LDA predicts that ordered Hf0.75Zr0.25O2 (P-4m2, #115) (+0.8% biaxial strain in the (110) plane) has an out-of-plane strain normal to (110) of -0.332 %.
PBE gives ordered Hf0.25Ti0.25Zr0.5O2 (I-42m, #121) (-0.75% biaxial strain in the (110) plane) an out-of-plane strain normal to (110) of 0.983 %.
r2SCAN predicts that SrRuO3 (I4/mcm) (+1.5% biaxial strain in the (110) plane) has an out-of-plane strain normal to (110) of -0.895 %.
PBEsol predicts that MnFe2Ni9 (P4/mmm, #123) (-1.5% biaxial strain in the (110) plane) has an out-of-plane strain normal to (110) of 1.125 %.
PBEsol gives LuNi2B2C (I4/mmm, #139) (+1.2% biaxial strain in the (110) plane) an out-of-plane strain normal to (110) of -0.647 %.
r2SCAN gives Y2O3 (P-42_1c, #114) (+0.8% biaxial strain in the (110) plane) an out-of-plane strain normal to (110) of -0.558 %.
PBEsol predicts that SrLaGaO4 (I4mm, #107) (+0.5% biaxial strain in the (110) plane) has an out-of-plane strain normal to (110) of -0.410 %.
PBE gives L10 IrMn (-1.2% biaxial strain in the (110) plane) an out-of-plane strain normal to (110) of 0.880 %.
PBE gives LiMg6InO8 (P4/mmm, #123) (-0.75% biaxial strain in the (110) plane) an out-of-plane strain normal to (110) of 0.366 %.
PBEsol gives TlAlF4 (I4/mcm, #140) (+1.5% biaxial strain in the (110) plane) an out-of-plane strain normal to (110) of -0.222 %.
PBE predicts that tetragonal GeO2 (+1.5% biaxial strain in the (110) plane) has an out-of-plane strain normal to (110) of -0.437 %.
PBEsol predicts that TiTaRu2 (P4/mmm, #123) (-1% biaxial strain in the (110) plane) has an out-of-plane strain normal to (110) of 1.102 %.
r2SCAN predicts that alpha-Ta5Si3 (I4/mcm, #140) (+0.5% biaxial strain in the (110) plane) has an out-of-plane strain normal to (110) of -0.345 %.
PBEsol predicts that K2HgO2 (I4/mmm, #139) (-2% biaxial strain in the (110) plane) has an out-of-plane strain normal to (110) of 1.239 %.
PBEsol predicts that BaPdNiAs2 (I-4m2) (+0.5% biaxial strain in the (110) plane) has an out-of-plane strain normal to (110) of -0.540 %.
PBEsol gives stannite-type Cu2MnSnS4 (+3% biaxial strain in the (110) plane) an out-of-plane strain normal to (110) of -2.591 %.
PBEsol predicts that CaLaSn6 (P4/mmm, #123) (-1% biaxial strain in the (110) plane) has an out-of-plane strain normal to (110) of 0.662 %.
PBE gives Sc3V3Tl2C2 (P-4m2, #115) (-1% biaxial strain in the (110) plane) an out-of-plane strain normal to (110) of 0.673 %.
PBE gives HfWTi2O8 (P-4m2, #115) (+2% biaxial strain in the (110) plane) an out-of-plane strain normal to (110) of -2.042 %.
LDA predicts that ordered Hf0.5Ti0.5O2 (I-4m2, #119) (+1.5% biaxial strain in the (110) plane) has an out-of-plane strain normal to (110) of -1.815 %.
LDA gives Y2CoGa8 (P4/mmm, #123) (+2.4% biaxial strain in the (110) plane) an out-of-plane strain normal to (110) of -1.309 %.
LDA gives Pt2NiCu9 (P4/mmm, #123) (-2% biaxial strain in the (110) plane) an out-of-plane strain normal to (110) of 2.249 %.
PBEsol predicts that ordered LuSc0.5In0.5N2 (I-4m2, #119) (-1.5% biaxial strain in the (110) plane) has an out-of-plane strain normal to (110) of 0.894 %.
PBE predicts that Ba2PbHf3O9 (P4/mmm) (+1.5% biaxial strain in the (110) plane) has an out-of-plane strain normal to (110) of -1.008 %.
PBE predicts that BaSrHf2O6 (I-42m) (-2% biaxial strain in the (110) plane) has an out-of-plane strain normal to (110) of 1.148 %.
PBE gives ordered Hf0.75Zr0.25N (I4/mmm, #139) (+1.2% biaxial strain in the (110) plane) an out-of-plane strain normal to (110) of -0.832 %.
PBE gives WMoCuAl5 (P4/mmm, #123) (-3% biaxial strain in the (110) plane) an out-of-plane strain normal to (110) of 0.998 %.
PBEsol predicts that AuLi2AsTe4 (P-42m, #111) (-0.8% biaxial strain in the (110) plane) has an out-of-plane strain normal to (110) of 0.958 %.
r2SCAN gives Ruddlesden-Popper Sr2SnO4 (I4/mmm) (+0.8% biaxial strain in the (110) plane) an out-of-plane strain normal to (110) of -0.613 %.
r2SCAN predicts that Dion–Jacobson RbLaTa2O7 (+2% biaxial strain in the (110) plane) has an out-of-plane strain normal to (110) of -1.132 %.
r2SCAN gives tetragonal perovskite PbVO3 (-0.8% biaxial strain in the (110) plane) an out-of-plane strain normal to (110) of 0.302 %.
PBEsol gives Nd2NiO4 (I4/mmm, #139) (-2% biaxial strain in the (110) plane) an out-of-plane strain normal to (110) of 1.197 %.